Within DFT (r2SCAN), CuPt7 [Fm-3m] is found to have a bulk resistivity at room temperature of 10 μΩ-cm. Within DFT (r2SCAN), Ti2HfN [Cmmm] is found to have a bulk resistivity at room temperature of 21 μΩ-cm. Within DFT (PBEsol), semi-Heusler CuMnSb is found to have a bulk resistivity at room temperature of 64 μΩ-cm. Within DFT (r2SCAN), Pd2Ca2Ge [Fdd2] is found to have a bulk resistivity at room temperature of 74 μΩ-cm. AlCo2Gd2 [Immm] was studied in DFT (PBEsol), where its bulk resistivity at room temperature equals 67 μΩ-cm. Within DFT (PBEsol), GaMnFe2 [P4/mmm] is found to have a bulk resistivity at room temperature of 21 μΩ-cm. CaGaN [P4/nmm] was studied in DFT (r2SCAN), where its bulk resistivity at room temperature equals 14 μΩ-cm. AuMg2Sr [Cmcm] was studied in DFT (r2SCAN), where its bulk resistivity at room temperature equals 18 μΩ-cm. Within DFT (r2SCAN), Y6MgAl5 [Cmmm] is found to have a bulk resistivity at room temperature of 27 μΩ-cm. In the lab, Ti2S (Pnnm) shows a resistivity of 300 μΩ cm (293 K). Ti2S [Pnnm] was studied in DFT (PBEsol), where its bulk resistivity at room temperature equals 84 μΩ-cm. HfSiSe [P4/nmm] was studied in DFT (r2SCAN), where its bulk resistivity at room temperature equals 15 μΩ-cm. Within DFT (PBEsol), Co8Al [I4/mmm] is found to have a bulk resistivity at room temperature of 4 μΩ-cm. Within DFT (r2SCAN), In4Mg4Ca3 [Immm] is found to have a bulk resistivity at room temperature of 33 μΩ-cm. Measurements on Ni2Si (Pnma) find a resistivity of 25 μΩ cm (orthorhombic, approximate). Within DFT (r2SCAN), delta-Ni2Si is found to have a bulk resistivity at room temperature of 18 μΩ-cm. MnPt2 [I41/amd] was studied in DFT (PBEsol), where its bulk resistivity at room temperature equals 20 μΩ-cm. PdSrGe3 [I4mm] was studied in DFT (r2SCAN), where its bulk resistivity at room temperature equals 21 μΩ-cm. Within PBEsol + spin-orbit coupling, Ni2MgSb [Fm-3m] is found to have a bulk resistivity at room temperature of 20 μΩ-cm. B20 SnRh was studied in DFT (r2SCAN), where its bulk resistivity at room temperature equals 48 μΩ-cm. Within DFT (r2SCAN), Ti4C3O [Cmmm] is found to have a bulk resistivity at room temperature of 16 μΩ-cm. NiSrGe [Pnma] was studied in DFT (r2SCAN), where its bulk resistivity at room temperature equals 61 μΩ-cm. full-Heusler SnHfNi2 was studied in DFT (r2SCAN), where its bulk resistivity at room temperature equals 38 μΩ-cm. Within PBEsol + spin-orbit coupling, BaSn [Cmcm] is found to have a bulk resistivity at room temperature of 68 μΩ-cm. Within PBEsol + spin-orbit coupling, Cr2Ta [Fd-3m] is found to have a bulk resistivity at room temperature of 52 μΩ-cm. BaAu2 [P6/mmm] was studied in PBEsol + spin-orbit coupling, where its bulk resistivity at room temperature equals 20 μΩ-cm. Experiment gives NiAl (Pm-3m) a resistivity of 9.3 μΩ cm (300 K). B2 NiAl [Pm-3m] was studied in DFT (r2SCAN), where its bulk resistivity at room temperature equals 6 μΩ-cm. Within DFT (r2SCAN), Cu4Sc3Si4 [Immm] is found to have a bulk resistivity at room temperature of 17 μΩ-cm. Within PBEsol + spin-orbit coupling, Sn2Pd6As [P-62m] is found to have a bulk resistivity at room temperature of 18 μΩ-cm. Within DFT (r2SCAN), Pd7ScSr2P3 [I-4m2] is found to have a bulk resistivity at room temperature of 39 μΩ-cm. Within DFT (r2SCAN), η-Ti3N2 [R-3m] is found to have a bulk resistivity at room temperature of 42 μΩ-cm. Experiment gives YB2 (P6/mmm) a resistivity of 39 μΩ cm (298 K). AlB2-type YB2 [P6/mmm] was studied in DFT (r2SCAN), where its bulk resistivity at room temperature equals 15 μΩ-cm. Within DFT (r2SCAN), Er3Cu4Si4 [Immm] is found to have a bulk resistivity at room temperature of 20 μΩ-cm. Within DFT (r2SCAN), RhLaSi [P213] is found to have a bulk resistivity at room temperature of 73 μΩ-cm.